Calculated properties

r2SCAN meta-GGA gives As-site Si at the 30° Ga-core Shockley partial in GaAs (F4̄3m, No. 216) (Burgers vector 1/6⟨112⟩, line along ⟨110⟩, glide plane (111), core structure: glide set, with its core atoms paired along the line, one defect per 16.0 Å of line) a shortest interatomic distance to Si at the core in charge state +1 of 2.33 angstrom, a Löwdin charge on Si at the dislocation core in charge state +1 of -0.08 e, a distance r from the core center, most stable site, charge state +1 of 2.1 angstrom and a Voronoi excess volume, before segregation, of its most favourable core site at charge +1 of 0.6 %.

DFT (PBEsol) predicts that substitutional Si (Cu site) at the 1/2⟨110⟩ dislocation of edge character in Cu (Fm3̄m, No. 225) (b = 1/2⟨110⟩, line direction ⟨112⟩, slip plane (111), defect spacing of 8.7 Å along the line) has a shortest bond length of Si at the dislocation core of 2.37 angstrom, a net charge of Si at the dislocation core from Löwdin population analysis of -1.06 e, a distance r from the core center, most stable site of 2.6 angstrom and a percentage excess in Voronoi volume at its preferred site in the pristine core of -2.2 %.

DFT (PBEsol) gives Si replacing Ru at the 1/3⟨11-20⟩(0001) edge dislocation in Ru (P6₃/mmc, No. 194) (1/3⟨11-20⟩(0001) slip system, line direction ξ = ⟨1-100⟩, 1 defect per 9.3 Å of line length) a nearest-neighbor distance of Si in the bulk of 2.63 angstrom and a Löwdin charge of Si in the bulk of -0.25 e.

r2SCAN meta-GGA gives Si_Ge at the 30° Shockley partial in Ge (Fd3̄m, No. 227) (Burgers vector 1/6⟨112⟩, line along ⟨110⟩, glide plane (111), core structure: glide set, with its core atoms paired along the line, one defect per 16.1 Å of line) a shortest interatomic distance to Si at the core in charge state 0 of 2.37 angstrom, a Löwdin charge on Si at the dislocation core in charge state 0 of 0.14 e, a distance r from the core center, most stable site, charge state 0 of 4.3 angstrom and a Voronoi excess volume, before segregation, of its most favourable core site at charge 0 of -4.8 %.

r2SCAN meta-GGA gives Al-site Si at an a-type TED in AlN (P6₃mc, No. 186) (Burgers vector 1/3⟨11-20⟩, line along [0001], glide plane (1-100), core structure: 4 ring, one defect per 10.0 Å of line) a shortest interatomic distance to Si at the core in charge state +1 of 1.71 angstrom, a Löwdin charge on Si at the dislocation core in charge state +1 of 1.47 e, a distance r from the core center, most stable site, charge state +1 of 2.4 angstrom and a Voronoi excess volume, before segregation, of its most favourable core site at charge +1 of -8.9 %.

r2SCAN meta-GGA predicts that Si substituting for Al at the unstable stacking fault for 1/6[112̄] slip on (111) in Al (Fm3̄m, No. 225) has a d_min(Si–X) at the site nearest the fault plane, X = any neighboring atom of 2.768 angstrom, a distance between Si and its closest neighboring atom, far from the fault of 2.803 angstrom and a relaxation volume far from the fault of -2.4 Å3.

DFT (PBEsol) predicts that Nb-site Si impurity at the screw dislocation (b = 1/2⟨111⟩) in Nb (Im3̄m, No. 229) (Burgers vector b = 1/2⟨111⟩, ξ = ⟨111⟩, linear defect density of 1 per 8.5 Å) has a shortest bond length of Si at the dislocation core of 2.68 angstrom, a net charge of Si at the dislocation core from Löwdin population analysis of -0.36 e, a distance r from the core center, most stable site of 3.3 angstrom and a percentage excess in Voronoi volume at its preferred site in the pristine core of 0.8 %.

DFT (PBEsol) predicts that Si on W's site at the 1/2⟨111⟩ screw dislocation in W (Im-3m) (Burgers vector 1/2⟨111⟩, line along ⟨111⟩, one defect per 8.2 Å of line) has a shortest bond length of Si at the dislocation core of 2.62 angstrom, a net charge of Si at the dislocation core from Löwdin population analysis of -0.30 e, a distance r from the core center, most stable site of 1.5 angstrom and a percentage excess in Voronoi volume at its preferred site in the pristine core of 3.4 %.